First-principles data

* VS₂, nanosheet, biaxially strained in plane by -2.4%: PBEsol mean in-plane stress, positive in tension -3.018 N/m, spin polarisation near the Fermi level -12.71 %
* GeSb₂S₄, nanosheet, biaxially strained in plane by +1%: PBEsol (remark: doubtful) mean in-plane stress, positive in tension 1.045 N/m